formula  space group  theory  result
C9H7CrO3  P-1, #2  r2SCAN+rVV10  nearest-neighbour H–C distance 1.08 angstrom; nearest-neighbour C–O distance 1.16 angstrom; minimum C–C interatomic distance 1.42 angstrom; nearest-neighbour Cr–C distance 1.81 angstrom
L12 Pt3Ag  Pm-3m  DFT-r2SCAN  nearest-neighbour Pt–Ag distance 2.81 angstrom; minimum Pt–Pt interatomic distance 2.81 angstrom
Ba5Pb3  I4/mcm  DFT-r2SCAN  minimum Pb–Pb interatomic distance 3.08 angstrom; nearest-neighbour Ba–Pb distance 3.59 angstrom
SbSnV6  Amm2, #38  DFT-r2SCAN  minimum V–V interatomic distance 2.41 angstrom; nearest-neighbour V–Sb distance 2.76 angstrom; nearest-neighbour V–Sn distance 2.76 angstrom
C15 Pt2Y  -  DFT-r2SCAN  minimum Pt–Pt interatomic distance 2.70 angstrom; nearest-neighbour Y–Pt distance 3.17 angstrom
Ga2Pt9Ta  P4/mmm, #123  DFT-r2SCAN  nearest-neighbour Pt–Ga distance 2.71 angstrom; minimum Pt–Pt interatomic distance 2.76 angstrom; nearest-neighbour Ta–Pt distance 2.76 angstrom
BiNbSn  Fddd, #70  DFT-r2SCAN  minimum Nb–Nb interatomic distance 2.89 angstrom; nearest-neighbour Nb–Sn distance 2.93 angstrom; minimum Bi–Bi interatomic distance 3.01 angstrom
O6PuTe2  P2_1/c, #14  DFT-r2SCAN  nearest-neighbour Te–O distance 1.87 angstrom; nearest-neighbour Pu–O distance 2.22 angstrom
Au3Mg2Y3Zn  Amm2, #38  DFT-r2SCAN  nearest-neighbour Mg–Au distance 2.73 angstrom; nearest-neighbour Au–Zn distance 2.74 angstrom; nearest-neighbour Y–Au distance 3.01 angstrom
In2Te3U  C2/m, #12  r2SCAN+rVV10  nearest-neighbour U–Te distance 3.08 angstrom; nearest-neighbour In–Te distance 3.22 angstrom
Ba2GdPuO6  Fm-3m  r2SCAN+U  nearest-neighbour Pu–O distance 2.13 angstrom; nearest-neighbour Gd–O distance 2.25 angstrom; nearest-neighbour Ba–O distance 3.10 angstrom
Cd3Cs2I8  Cm, #8  r2SCAN+rVV10  nearest-neighbour Cd–I distance 2.73 angstrom; nearest-neighbour Cs–I distance 3.83 angstrom
BiCZr2  P6_3/mmc, #194  DFT-r2SCAN  nearest-neighbour Zr–C distance 2.34 angstrom; nearest-neighbour Zr–Bi distance 3.13 angstrom
BaGa8Pd4  I4/mmm, #139  DFT-r2SCAN  minimum Ga–Ga interatomic distance 2.64 angstrom; nearest-neighbour Pd–Ga distance 2.65 angstrom; nearest-neighbour Ba–Ga distance 3.20 angstrom
Cu3Te3Tl  R-3, #148  r2SCAN+rVV10  nearest-neighbour Cu–Te distance 2.57 angstrom; nearest-neighbour Tl–Te distance 3.30 angstrom
Al5Au5Sr2  Amm2, #38  DFT-r2SCAN  nearest-neighbour Au–Al distance 2.53 angstrom; nearest-neighbour Sr–Au distance 3.28 angstrom
CaGa10Mg2  Fmmm, #69  DFT-r2SCAN  minimum Ga–Ga interatomic distance 2.67 angstrom; nearest-neighbour Mg–Ga distance 2.82 angstrom; nearest-neighbour Ca–Ga distance 3.24 angstrom
Sc4CS  C2/m  DFT-r2SCAN  nearest-neighbour Sc–C distance 2.28 angstrom; nearest-neighbour Sc–S distance 2.51 angstrom
PaRb2S6Sb2  C2/m, #12  r2SCAN+rVV10  nearest-neighbour Pa–S distance 2.73 angstrom; nearest-neighbour Sb–S distance 2.74 angstrom; nearest-neighbour Rb–S distance 3.32 angstrom
Ga3HfZr5  P6_3/mcm, #193  DFT-r2SCAN  nearest-neighbour Zr–Ga distance 2.80 angstrom; minimum Hf–Hf interatomic distance 2.92 angstrom; minimum Zr–Zr interatomic distance 2.92 angstrom
B10GdLa2O19  C2, #5  DFT-r2SCAN  nearest-neighbour B–O distance 1.34 angstrom; nearest-neighbour Gd–O distance 2.34 angstrom; nearest-neighbour La–O distance 2.38 angstrom
In2PPd8  P4/mmm, #123  DFT-r2SCAN  nearest-neighbour Pd–P distance 2.42 angstrom; minimum Pd–Pd interatomic distance 2.79 angstrom; nearest-neighbour Pd–In distance 2.80 angstrom
ZnC2O4·4H2O  P3_121, #152  r2SCAN+rVV10  nearest-neighbour H–O distance 0.97 angstrom; nearest-neighbour C–O distance 1.25 angstrom; nearest-neighbour Zn–O distance 2.01 angstrom
Ca4Ni  Ibam, #72  DFT-r2SCAN  nearest-neighbour Ca–Ni distance 2.92 angstrom
MnSbSe  P21/c  DFT-r2SCAN  nearest-neighbour Mn–Se distance 2.61 angstrom; nearest-neighbour Sb–Se distance 2.65 angstrom
CeNiScSe3  Cmcm, #63  DFT-r2SCAN  nearest-neighbour Ni–Se distance 2.37 angstrom; nearest-neighbour Sc–Se distance 2.68 angstrom; nearest-neighbour Ce–Se distance 2.96 angstrom
Br4Cl2Zr3  P3m1, #156  r2SCAN+rVV10  nearest-neighbour Zr–Cl distance 2.62 angstrom; nearest-neighbour Zr–Br distance 2.73 angstrom
C18H15N3O  P-1, #2  r2SCAN+rVV10  nearest-neighbour C–H distance 1.08 angstrom; nearest-neighbour C–O distance 1.23 angstrom; minimum C–C interatomic distance 1.37 angstrom; nearest-neighbour C–N distance 1.37 angstrom
Mn2P2Zr  I4/mmm, #139  DFT-r2SCAN  nearest-neighbour Mn–P distance 2.27 angstrom; nearest-neighbour Zr–P distance 2.88 angstrom
Br2CoF2Rb2  C2/m, #12  r2SCAN+U+rVV10  nearest-neighbour Co–F distance 1.92 angstrom; nearest-neighbour Rb–F distance 2.69 angstrom; nearest-neighbour Co–Br distance 2.73 angstrom
Fr2S2SnTe  C2/m, #12  r2SCAN+rVV10  nearest-neighbour Sn–S distance 2.34 angstrom; nearest-neighbour Sn–Te distance 2.68 angstrom; nearest-neighbour Fr–S distance 3.46 angstrom
Bi4O4Se3  Amm2, #38  DFT-r2SCAN  nearest-neighbour Bi–O distance 2.25 angstrom; minimum Se–Se interatomic distance 2.44 angstrom